DFT results

We ran r2SCAN+rVV10 on triclinic K3Mn5Al2Ge2O18 [P1] and found that its formation energy is -2.27 eV/atom.